Computed values

Within r2SCAN+rVV10//rev-vdW-DF2, AlH<sub>2</sub>F adsorbed on the Mo (110) facet (remark: the same calculation in rev-vdW-DF2 missed its lab check; some starts fell apart, so it may be short-lived) is found to have an energy of adsorption (negative = exothermic) of -3.38 eV and a ΔE<sub>f</sub> (vs. Al(s), HF(g), H<sub>2</sub>(g)) of -3.71 eV.
Ta(NMe2)5 adsorbed on fluorinated α-Al2O3(0001), with 15.3 bridging F per nm² (coverage 0.73 per nm², intact) was studied in rev-vdW-DF2//r2SCAN+rVV10 (remark: not checked against measurements), where its adsorption energy, defined as E(adsorbate/surface) − E(surface) − E(free adsorbate) equals -0.54 eV.
PCl<sub>3</sub> adsorbed on a β-Si<sub>3</sub>N<sub>4</sub>(0001) surface terminated with 6.0 NH<sub>2</sub> nm⁻² and 6.0 NH nm⁻² (coverage 0.67 per nm², intact) was studied in ωB97M-V//r2SCAN+rVV10 (remark: not checked against measurements), where its adsorption energy, defined as E(adsorbate/surface) − E(surface) − E(free adsorbate) equals -0.82 eV.
SiH2(NEt2)2 adsorbed on bare W(110) (coverage 0.67 per nm², intact) was studied in vdW-DF2 (remark: the same calculation in r2SCAN+rVV10 missed its lab check; at best metastable, as a reacted form is lower in r2SCAN+rVV10), where its adsorption energy, defined as E(adsorbate/surface) − E(surface) − E(free adsorbate) equals -2.01 eV.
HBr adsorbed on hydroxylated bixbyite Y<sub>2</sub>O<sub>3</sub>(111) with 3.1 × 10¹⁴ bridging OH per cm² (coverage 0.52 per nm², intact) was studied in RPBE-D3//r2SCAN+rVV10 (remark: not checked against measurements; at best metastable, as a reacted form is lower in r2SCAN+rVV10), where its adsorption energy, defined as E(adsorbate/surface) − E(surface) − E(free adsorbate) equals -0.29 eV.
Al(C2H5)2(dmap) adsorbed on Al/Ni-terminated NiAl(110) (dmap: 1-dimethylamino-2-propoxide) was studied in rev-vdW-DF2 (remark: this method missed its lab check), where its energy of adsorption (negative = exothermic) equals -1.71 eV and its formation energy with Al(s), CH<sub>4</sub>(g), H<sub>2</sub>O(g), NH<sub>3</sub>(g) and H<sub>2</sub>(g) as reference species equals 4.09 eV.
Within rev-vdW-DF2//r2SCAN+rVV10, NH<sub>3</sub> on clean Si(111)-(2×2) with adatoms and rest atoms (coverage 0.65 per nm², intact) (remark: the same calculation in r2SCAN+rVV10 missed its lab check) is found to have an adsorption energy, defined as E(adsorbate/surface) − E(surface) − E(free adsorbate) of -0.73 eV.
Within ωB97M-V//r2SCAN+rVV10, O<sub>3</sub> on α-quartz SiO<sub>2</sub>(0001) with 9.7 geminal silanols per nm² (coverage 0.70 per nm², intact) (remark: the same calculation in r2SCAN+rVV10 missed its lab check) is found to have an adsorption energy, defined as E(adsorbate/surface) − E(surface) − E(free adsorbate) of -0.20 eV.